## vacuum-separated HfO2 (100) slab containing 6 cation planes and constructed from the antipolar orthorhombic structure (space group Pbca), Miller indices referred to a 10.0 × 5.2 × 5.0 Å cell, 1 HCl adsorbed per 26 Å² surface cell on each side
r²SCAN+rVV10 results
remark: not checked against measurements; the bare film is only metastable; sensitive to the arrangement of H
ionisation potential shift relative to the clean slab (measured from the bulk valence band maximum, averaged over the two faces): 0.67 eV

## baddeleyite (ZrO2), zirconium-site bismuth (Bi_Zr), charge 0, spin 1/2, about C1 symmetry, nucleus: O with 2 Zr at 2.07 to 2.09 Å and 1 Bi at 2.20 Å, 2.2 Å from the atom with the most spin
PBEsol on HSE06 geometries results
remark: this charge is never the stable one
Fermi contact hyperfine coupling a_iso of ¹⁷O: -9.77 MHz
¹⁷O anisotropic hfi parameter (A∥ − a)/2: -11.9 MHz
eQV_zz/h at the ¹⁷O nucleus: -2.19 MHz
net spin within the atom's Voronoi cell: 0.076 electrons

## clean Mo(100) surface after addition of 1.3 F/nm², recoil ejection of F from the surface, 5.767 eV F recoil perpendicular to and away from the surface, outermost site, 2 F–Mo surface bonds, cell area 0.79 nm², 0 K, one run
r²SCAN molecular dynamics results
remark: the fragment may still share charge with the slab where its flight was stopped
kinetic energy of the fluorine atom's motion normal to the surface at 7.25 fs into the trajectory: 4.79 eV
kinetic energy of the fluorine atom's motion normal to the surface at 15.54 fs into the trajectory: 3.44 eV
kinetic energy of the fluorine atom's motion normal to the surface at 23.63 fs into the trajectory: 2.55 eV
kinetic energy of the fluorine atom's motion normal to the surface at 35.03 fs into the trajectory: 1.83 eV
kinetic energy of the fluorine atom's motion normal to the surface at 48.22 fs into the trajectory: 1.47 eV

## amorphous HfO2 capacitor with Ti3AlC(001) electrodes, Al atom (bonded to 1 C at 2.17 Å, 5 Ti at 2.90 to 3.06 Å and 1 Hf at 3.33 Å; bonded to the added C; in the electrode's outer plane) at C on O's site (0.4 Å outside the electrode's outer plane) in a stack
PBEsol ΔSCF on r²SCAN geometries results
remark: atoms' shifts narrowly missed their lab check; one small model of the interface; includes a wider rearrangement of the stack; atoms move off their sites; the stack's own moments are left out; the frozen core made Al's shifts 12% off in test molecules
change in the same atom's Al 2p binding energy on introducing the defect: -0.19 eV
initial-state term of ΔEB(Al 2p) relative to the same atom in the defect-free model: -0.01 eV
Al 2p chemical shift due to final-state effects, relative to the same atom in the defect-free system: -0.18 eV

## bare AlAs(110), neutral N atom on As's site, cell cross-section 1.36 nm² parallel to the surface
r²SCAN+rVV10 results
remark: this method missed its lab check
total-energy difference E_surface layer − E_6th layer: -0.51 eV
E(layer 2) − E(layer 6): -0.37 eV
E(layer 3) − E(layer 6): 0.10 eV
energy change on moving the atom from the sixth to the fourth layer: -0.04 eV

## the reaction CH3C(CH2)CH3* → CH3C(CH2)CH2* + H* on Al-terminated Ni2Al3(10-11)
harmonic transition-state theory on optB88-vdW//rev-vdW-DF2 results
remark: the same calculation in rev-vdW-DF2 missed its lab check on barriers
decadic logarithm of the forward rate coefficient in s⁻¹ at 200 °C: 1.7
decadic logarithm of the forward rate coefficient in s⁻¹ at 300 °C: 3.7
decadic logarithm of the forward rate coefficient in s⁻¹ at 400 °C: 5.2
log₁₀(k_−1/s⁻¹), reverse step, per site with θ = 1 for each reacting adsorbate, T = 300 °C: 1.3
log10 of the reactive sticking coefficient at 300 °C: -0.5

## otherwise H-terminated Ge(110), band of the S-H stretch of SH bonded to Ge (one mode per cell) at the reacting site after the step H2S(g) → SH* + H* (at two bonded surface atoms (bare Ge and bare Ge)), cell covering 1.4 square nanometres
rev-vdW-DF2 results
remark: not checked against measurements; the product may have lower forms
IR intensity per cell with the field normal to the surface: 0.1 km/mol

## ZnO (P63mc), hexagonal wurtzite, one-dimensional strain perpendicular to (0001), lateral cell dimensions kept constant
RPBE results
true stress at 1.2% tensile strain: 2.21 GPa
true stress at 3% tensile strain: 5.47 GPa
true stress at 6% tensile strain: 10.5 GPa
true stress at 9% tensile strain: 14.5 GPa
true stress at 10.5% tensile strain: 15.7 GPa
true stress at 11.1% tensile strain: 15.7 GPa

## monoclinic (P21/c) Hf0.5Zr0.5O2 with Y on 6.25% of cation sites and Cl on 3.12% of anion sites, 0 GPa, Hf15Zr15Y2O62Cl2 quasirandom supercell, single configuration
r²SCAN+rVV10 results
CN_eff(Y): 6.5
mean bond length of yttrium atoms: 2.277 angstrom
CN_eff(Hf): 6.6
mean bond length of hafnium atoms: 2.133 angstrom
CN_eff(Zr): 6.6
mean bond length of zirconium atoms: 2.146 angstrom

## Zn at the Σ5 (310)[001] symmetric tilt grain boundary of Ir (fcc), occupying Ir lattice sites, 4.28 solutes per nm²
DFT-r2SCAN results
remark: the solute changed the boundary's structure
minimum Zn-Ir internuclear distance: 2.68 angstrom
net atomic charge of the Zn solute from Bader analysis: 0.72 e
extra boundary-normal displacement of the grains compared with the clean boundary (positive = expansion): 0.01 angstrom

## β-phase Si3N4 (0001) surface with areal densities of 6.0 NH2/nm² and 6.0 NH/nm², band of the rock of NH2 bonded to Si (the 2nd highest in wavenumber of 3 such; one mode per cell) at the reacting site after the step N-H* + Hf(NMe2)4 → N-Hf(NMe2)3* + HNMe2, cell covering 1.5 square nanometres
r²SCAN+rVV10 results
remark: the product may have lower forms
relative weight of the specified vibration in the band: 65 %

## α-quartz SiO2 (P3221), pair made of silicon-site germanium and an interstitial copper atom (Ge_Si–Cu_i), ground-state structure at each charge state q
HSEsol results
remark: not checked against measurements
minimum principal component of the elastic dipole tensor, charge state +1, Fermi level at the valence band maximum (positive for expansion): 0.7 eV
median eigenvalue of Pij for q = +1 and EF = Ev (positive = lattice expansion): 1.4 eV
largest elastic dipole eigenvalue at charge +1, Fermi energy at the valence-band maximum (positive if the lattice expands): 3.6 eV